Simulation summary

According to PBEsol + SOC, rhombohedral Li5Tl2 (space group R-3m) has an electron phonon coupling lambda of 0.55, a three lowest branches share of lambda of 39 %, a superconducting temperature of 0.94 K, a superconducting temperature anisotropic of 0.98 K, a superconducting temperature by McMillan's formula of 1.3 K and a superconducting temperature by Allen and Dynes formula of 1.3 K.
At the r2SCAN level, orthorhombic Sr2NbWN5 (space group Cmc2_1) (temp. 300 K) shows a lattice thermal conductivity of 4.4 W/(m K), an isotopically pure lattice thermal conductivity of 4.4 W/(m K), a lattice thermal conductivity in 100 nm grains of 3.4 W/(m K), a lattice thermal diffusivity of 2.1 mm²/s, an isochoric heat capacity of 2.11 MJ/(m³ K) and a heat capacity weighted anharmonic linewidth percent of frequency of 2.1.